DFT results

At the r2SCAN level, a Zn atom (bonded to 5 O; to 4 O without the defect; 2.77 Å from the defect) at interstitial H (charge +1; as a hydroxyl; nearest metals Ga at 2.4 Å, In at 2.6 Å, Zn at 2.8 Å, Ga at 3.2 Å and Zn at 3.3 Å) in low-density non-crystalline InGaZnO4 (mass density 4.75 g/cm³) (remark: such values missed their lab check; a learned potential made the glass) shows a QCC C_Q for Zn-67 of 43.2 MHz and an asymmetry η_Q of the quadrupole coupling tensor of 0.60.